At the HSE06 ΔSCF on r2SCAN geometries level, Bi on Sn's site in rutile SnO2 (P42/mnm) (charge -1, atom: Sn with 6 O at 2.01 to 2.09 Å, 3.3 Å from the defect) (remark: such values missed their lab check, which had only other elements) shows a ΔBE(Sn 3d) vs. defect-free bulk of -0.59 eV.